DFT results

| compound | space group | case | theory | remark | result | measured |
|---|---|---|---|---|---|---|
| YPd2Zn | R-3m | - | LAK | - | calculated band gap 0.00 eV | - |
| Al | P6/mmm | - | DFT (PBEsol) | - | elastic constant C44 -5.40 GPa | - |
| Ti6C5N | C2/m | - | mBEEF | - | calculated band gap 0.00 eV | - |
| LaNiSb | P6₃/mmc, no. 194 | - | DFT (PBEsol) | - | formation energy -0.88 eV/atom | - |
| C12H12F4CuN2 | P-1 | - | DFT (LDA) | doubtful: the run may have ended in a false, metastable or unconverged electronic or spin state | largest spin moment on one atom 0.000 μB | - |
| TaIr₃O₈ | R3̄, no. 148 | - | MS0 | doubtful: it includes the strain energy of another functional's geometry | formation energy -1.21 eV/atom | - |
| Ta6FeC3S6 | C2/m | - | MACE-MPA-0 (machine-learned potential) | - | bulk modulus 154 GPa | - |
| CaLaSeS | P4mm | - | SevenNet-0 (machine-learned potential) | - | shear modulus (Hill average) 25.64 GPa; Young's modulus (Hill average) 67.01 GPa; elastic constant C11 91.20 GPa; elastic constant C12 57.89 GPa; elastic constant C13 25.51 GPa; elastic constant C33 120.3 GPa | - |
| Ga₂AlN₂As | P3m1, no. 156 | - | TM | doubtful: the cell isn't fully relaxed | density of states within about 0.2 eV of the Fermi level 0.155 states/eV per atom | - |
| wurtzite GaP | P6₃mc, no. 186 | +2.25% [11̄00]/[112̄0] shear strain | DFT (PBEsol) | - | hole mass (harmonic mean over directions) 0.260 m_e; energy relative to the unstrained cell 1.699 meV/atom; shear stress 1.201 GPa | unstrained GaP (F-43m): hole mass 0.5 m_e (298 K) |
| InGa4AlN6 | Pmm2 | - | vdW-DF | doubtful: it includes the strain energy of another functional's geometry | formation energy -0.62 eV/atom | - |
| Mo₂TiSe₆ | P3̄1m, no. 162 | in the unit cell of Zr₂TiSe₆ | r2SCAN+rVV10 | - | density of states within about 0.2 eV of the Fermi level 0.572 states/eV per atom; spin polarisation near the Fermi level 97.25 %; largest spin moment on one atom 1.884 μB | - |
| CrPt₃Se₈ | C2/m, no. 12 | - | HSE12s | - | magnetic moment 0.23 μB/atom | - |
| LaAgZn₂Si | Imm2, no. 44 | - | PET-OMAD-S (machine-learned potential) | - | formation energy -0.43 eV/atom | - |
| Au₂SnSb | Fd3̄m, no. 227 | - | DFT (LDA) | doubtful: it includes the strain energy of another functional's geometry | energy relative to the R-3m order 1.577 meV/atom | - |
| Lu₃PdNi₂ | P4/mmm, no. 123 | +2% biaxial strain in (100), no Poisson relaxation | hybrid DFT (HSE06) | - | calculated band gap 0.00 eV | - |